First-principles data

r2SCAN run on spinel CuS4V2(111) slab, terminated by a half layer of V, with Cu beneath finished: local magnetic moment of the topmost V atoms = 1.69 μB
r2SCAN run on monoclinic Co2In4SnZr4(10-1) slab (P2/m), In-terminated, with In beneath finished: local magnetic moment of the topmost Co atoms = 0.96 μB
r2SCAN run on 3R-La2Ni7(0001) slab, terminated by a half layer of Ni, with La beneath finished: local magnetic moment of the topmost Ni atoms = 0.16 μB
r2SCAN run on tetragonal BaFeLa2S5(101) slab (I4/mcm), terminated by a half layer of S, with La beneath finished: local magnetic moment of the topmost Fe atoms = 3.23 μB
r2SCAN run on green phase BaCuO5Y2(011) slab, Cu-terminated, with 2 O beneath finished: local magnetic moment of the topmost Cu atoms = 0.50 μB
r2SCAN run on cubic Fe3NPt(111) slab (Pm-3m), terminated by a half layer of N, with Fe3Pt beneath finished: local magnetic moment of the topmost Pt atoms = 0.46 μB
r2SCAN run on hexagonal FeLa3S7Si(10-10) slab (P63), terminated by a half layer of Fe, with S beneath finished: local magnetic moment of the topmost Fe atoms = 2.74 μB
r²SCAN+rVV10 run on monoclinic Mg2MnTe3(010) slab (Cc), MgMnTe2-terminated, with Mg2Te2 beneath finished: local magnetic moment of the topmost Mn atoms = 4.41 μB